Computed values

GGA-PBEsol run on Pt2NiAg (P4/mmm), (1 1 0) surface plane, 3.9 Å thick finished: vacuum work function = 5.30 eV
BEEF-vdW run on In3Te (Pnma), (0 0 1) surface plane, 6.5 Å thick finished: vacuum work function = 4.12 eV
rev-vdW-DF2 run on V2WSi2, (100) film, about 10 Å thick (on the ordered crystal's own axes), with Nb for the outermost V finished: vacuum work function = 4.55 eV
r²SCAN run on LaYNi4Sn2 (P-6m2), (11-20) surface plane, 6.5 Å thick finished: vacuum work function = 3.76 eV